Simulation summary

Task: estimate the DFT-r2SCAN result for the 13 non-hydroxyl O atoms (those within 4 Å of the defect) at interstitial H (charge -1; as a hydroxyl; nearest metals Ga at 2.4 Å, Ga at 2.4 Å, Ga at 2.6 Å, Ga at 2.9 Å and Ga at 3.0 Å) in amorphous gallium zinc oxide with an atomic Ga:Zn ratio of 2:1 (remark: not checked against measurements; a learned potential made the glass; metals trap two of the electrons; includes a lasting rearrangement of the glass; without the cell's charged background, about 0.2 eV higher per unit of positive charge).
Answer: mean O 1s binding energy shift in the initial-state approximation, relative to the same atoms without the defect -0.23 eV